Simulation summary

Compound, Symmetry, Functional, Calculated energy gap for one spin direction [eV]
Ac3CoMn2O9, P-3m1, HSE06, 3.26
orthorhombic LaMn2O6Sr, No. 44, HSE06, 4.20
cubic AgMn2S4, No. 227, HSE06, 2.11
tetragonal Fe3MnN4, No. 121, HSE06, 1.99